Simulation summary

insertion MoO₂Cl₂(g) + GeH₂(g) → MoO₂(GeH₂Cl)Cl(g) | transition-state theory with Eckart tunneling on r2SCAN-D4//ωB97X-D3(BJ) (remark: the same calculation in ωB97M-V missed its lab check on rates; in ωB97M-V at 300 °C it's limited by collisions, so only an upper bound; overstated, as the saddle lies below the reactants; may be far slower at low pressure) | decadic logarithm of the reaction rate constant in cm³ per molecule per second at 100 °C in the high-pressure limit -9.5 | decadic logarithm of the reaction rate constant in cm³ per molecule per second at 200 °C in the high-pressure limit -9.5 | decadic logarithm of the reaction rate constant in cm³ per molecule per second at 300 °C in the high-pressure limit -9.4 | decadic logarithm of the reaction rate constant in cm³ per molecule per second at 400 °C in the high-pressure limit -9.4
Ta substituting for Si at the (113) twin boundary in C54 TiSi2, 1.4 solute atoms per nm², with a the shortest axis and c the longest | PBEsol + Landauer transport (remark: the same calculation in r2SCAN missed its lab check on pure metals' clean boundaries; may not be converged) | excess specific resistance relative to the clean boundary 0.060 fΩ m² | resistance–area product (RA) 1.72 fΩ m² | mean probability of electron backscattering at the interface 50.8 % | conductance per area from the Landauer formula 0.2952 ×10¹⁵ S/m²
Ru (ruthenium) (P6₃/mmc), (0001) cleavage through a layer of substitutional Mn on Ru sites, 3.95 Mn per nm² or 1 per 4 primitive cells of the plane, neutral cell, cut between atomic planes 2.13 Å apart | DFT (r2SCAN) (remark: not checked against measurements; r2SCAN probably overstates the clean faces' magnetism) | change in the work of rigid separation from the pure host value, per manganese atom -0.62 eV | peak tensile stress in unrelaxed cleavage 36.7 GPa | relative change in cohesive strength (peak traction) vs. the pure crystal -7.5 %
substitutional Sc (for Al) at the Al₃Sc/wurtzite-AlN (111)/(0001̄) coincidence interface, AlN N-terminated, one antisite atom per 1.16 nm², matched at 4:13 surface cells, rotated by 13.9°, AlN strained by 3.2% and 3.2% | DFT (r2SCAN) (remark: this method missed its lab check; an idealized interface, with no sites tried inside the AlN; the conductor would break within itself first; the fracture surfaces are metastable) | negative of the Rice–Wang embrittling potency for an antisite atom on the Al₃Sc fracture surface 0.35 eV | change in the work of separation per unit area, antisite atom on the Al₃Sc fracture surface 0.05 J/m²
2H-aluminum nitride, Pd_{Al} center, net spin 1 μB at charge -2 and 0 μB at charge -3 | DFT (r2SCAN) (remark: this method missed its lab check) | triple acceptor level (-3/-2) above Ev 3.81 eV | triple acceptor level (-3/-2) below Ec 1.10 eV
4H-silicon carbide, Si vacancy defect complexed with vanadium at the Si position, on the hexagonal site of Si and the quasi-cubic site of Si, net spin 1 μB at charge -2 and 0 μB at charge -3 | HSE06 + one-dimensional multiphonon theory (remark: the spin is unsure; may be a broken-symmetry spin state; such values missed their lab check badly, and real capture can be far faster) | direct MPE electron capture cross section at 300 K (initial charge -2) 3.9e-20 cm² | direct MPE electron capture cross section at 150 K (initial charge -2) 3.4e-21 cm² | direct MPE electron capture cross section at 450 K (initial charge -2) 1.1e-19 cm² | electron trapping coefficient at 300 K via direct multiphonon emission, trap charge state -2 prior to capture 7.6e-13 cm³/s | thermal activation energy of σn near 300 K, electron capture at q = -2 0.08 eV
MFM capacitor of tetragonal (P4mm) KNbO₃ (001) with its Ni-terminated NiAl(001) top and bottom electrodes shorted, 16 cation planes thick, ending in NbO2 below and KO above, CsCl-type NiAl strained to fit the film, abrupt single-domain model, polarized toward the top interface, planes counted from the interface that the polarization points away from | r2SCAN+rVV10 (remark: not checked against measurements) | out-of-plane polar off-centering of cations relative to anions in cation plane 1 0.11 Å | out-of-plane polar off-centering of cations relative to anions in cation plane 2 0.12 Å | out-of-plane polar off-centering of cations relative to anions in cation plane 3 0.15 Å | out-of-plane polar off-centering of cations relative to anions in cation plane 4 0.11 Å | out-of-plane polar off-centering of cations relative to anions in cation plane 5 0.15 Å | out-of-plane polar off-centering of cations relative to anions in cation plane 6 0.10 Å
cubic Sc2O3 (Ia-3), Al on Sc's site next to N on O's site, charge +4, C1 symmetry, atom: the defect's Al, with 3 O, 1 N and 2 Sc as neighbours | DFT (r2SCAN) | largest eigenvalue of the on-site force-constant matrix (all other atoms held fixed) 38.8 eV/Å² | self-force constant along the middle principal axis with the rest of the lattice frozen 31.4 eV/Å² | lowest eigenvalue of the single-atom Hessian (all other atoms frozen) 19.4 eV/Å²
amorphous In-Ga-Zn oxide (In:Ga:Zn = 1:3:2), Ga atom (neighbours O at 1.82, 1.86 and 1.90 Å; H at 1.60 Å; nearest metal In at 2.97 Å; 1.6 Å from the defect) at an O vacancy holding one H (charge -1; as H on metal; the missing O was bonded to 2 In, 1 Ga and 1 Zn; nearest metals Ga at 2.1 Å, In at 2.2 Å, Zn at 2.2 Å, In at 2.4 Å and Zn at 3.2 Å) | r2SCAN ΔSCF (remark: not checked against measurements; a learned potential made the glass; it may ionize in a larger cell; metals trap two of the electrons, and in HSE06 such forms are almost never as stable as charge +1; without the cell's charged background, about 0.2 eV higher per unit of positive charge) | gallium 2p core-level binding energy minus its mean value in the film without defects -0.23 eV
α-Al2O3 (R-3c), F on O's site, charge +1 | r2SCAN + T-matrix (remark: not checked against measurements; the defect's scattering is probably a little low; a charged defect's resonance can depend on the cell's size) | first (lowest) phonon-scattering resonance frequency, from phase shifts, whether sharp or broad 8.2 THz
diffusion of the interstitial H along the Σ11 (113)[1-10] symmetric tilt grain boundary in L12 Al3Sc | DFT (PBEsol) (remark: not checked against measurements) | point-defect segregation energy from bulk Al₃Sc (negative if exothermic) -0.69 eV
the reaction Si3H8* → SiH3SiH2* + SiH3* on Si-terminated CoSi2(111) precovered with 0.7 iPr-dad per nm², 1.49 nm² cell, iPr-dad: 1,4-diisopropyl-1,4-diazabutadiene | RPBE//rev-vdW-DF2 (remark: the clean surface's cell may differ in width) | coverage-induced shift of the transition-state energy from its clean-surface value, both relative to the gas phase 0.11 eV